DFT results

isolated Rh_ad on H:Si(100)-(2×1) (one Si–H bond per dimer atom) / r2SCAN+rVV10 (remark: the adatom is metastable, as it's lower once it enters or rearranges the surface; it lies within the top layers, so is no ordinary adatom) / d(ad–Si), shortest, most stable site: 2.34 Å / adatom z coordinate at its ground-state site, with the clean surface's topmost atom at z = 0: -2.75 Å / Bader partial charge at the energetically preferred site: -0.53 e / abs(ms) of the adatom from Hirshfeld partitioning, lowest-energy adsorption site: 0.46 Bohr magnetons
w-Ga0.67Sc0.33N(0001) capacitor (Pd(111) electrodes, shorted, V = 0), 8 cation planes thick, ordered alloy with zigzag chains of the rarer cation, fcc Pd strained to fit the film, abrupt single-domain model, at the interface that the polarization points toward / r2SCAN+rVV10 (remark: not checked against measurements) / interplanar distance from the film's interfacial cation layer to the nearest electrode plane: 2.26 Å / first-layer buckling of the electrode: 0.25 Å / net Bader charge on the half of the electrode adjacent to the interface: -3.09 e/nm² / ⟨q_Bader⟩ of the film's outermost N atoms: -1.63 e / signed distance from the film's outermost cation plane to its outermost nitrogen atom (outward positive): -0.56 Å
rutile GeO2 in P42/mnm, N on O's site next to interstitial H, charge +1, Cs symmetry, atom: the defect's N, with 3 Ge as neighbours / DFT (r2SCAN) / Einstein frequency along the stiffest axis (all other atoms fixed): 751 cm-1 / ν̃_E (intermediate-stiffness axis, all other atoms fixed): 685 cm-1 / lowest principal Einstein frequency of the atom with the rest of the lattice held fixed: 438 cm-1
Ge dangling bond backed by two Si and one Ge near the interface of SiO2 on relaxed Si0.75Ge0.25(001), 0.9 Å into the Si0.75Ge0.25 from interface 1, total charge 0, reaction: Ge• + H2 → Ge-H + H / LC-ωPBE (remark: one path at one site in one model; an end point may not be fully relaxed; the same calculation in HSE06 missed its lab check) / ΔE_rxn (separated reactants → separated products): 1.12 eV
AlN(10-10) (clean surface), C atom (bonded to H and 2 C; C-C 1.39 to 1.40 Å) of adsorbed HfCp(NMe2)3 (with a ligand detached from its metal), coverage 0.59 per nm² / PBEsol ΔSCF on r2SCAN+rVV10 geometries (remark: not checked against measurements; partly dissociated, with a bond stretched by over 18%; at best metastable, as a reacted form is lower) / BE(C 1s) − BE(C 1s of C bonded to H, 2 C and Hf in gaseous HfCp(NMe2)3): -0.72 eV
reaction of Ga(CH3)(NH2)2 with NH3 to form Ga(NH2)3 and CH4 in the gas phase / PBE0-D3(BJ)//ωB97X-D3(BJ) (remark: the same calculation in ωB97M-V missed its lab check on activation energies) / activation enthalpy at 298 K relative to the separated reactants on the singlet surface: 95.8 kJ mol⁻¹
tetragonal TiPbO3, substitutional iridium on the titanium site / DD-RSH-CAM (remark: a lower state may be missing) / lower limit of the stable charge states: -3 e
monoclinic HfO2, pair made of substitutional lutetium on the hafnium site and substitutional titanium on the hafnium site, charge +2, spin 3/2, about C1 symmetry, nucleus: O with 3 Hf at 2.03 to 2.19 Å, 4.03 Å from the atom with the most spin / DD-PBE0 on HSE06 geometries / ¹⁷O Fermi contact term: -5.01 MHz / ¹⁷O anisotropic HFCC A_aniso (A∥ = A_iso + 2A_aniso): -4.75 MHz / ¹⁷O CQ: -1.59 MHz / integrated spin magnetization in the atom's Voronoi volume: 0.092 electrons